Pd2NiLa3Mg3 (space group P-62m, No. 189) / PET-OMat-S (machine-learned potential) / volume 23.6 Å³ per atom
MgRaSbH (space group P3m1, No. 156), on the lattice of RaMgAsH / r2SCAN+SOC / theoretical smallest direct gap 2.591 eV
AlCuSiTe4 (space group I-4, No. 82), -3% biaxial strain in the (001) plane / DFT-r2SCAN / energy relative to the unstrained cell 7.536 meV/atom / mean in-plane stress, positive in tension -1.391 GPa
Al2GaInO6 (space group Cm, No. 8) / r2SCAN+D3(BJ) / theoretical smallest direct gap 3.215 eV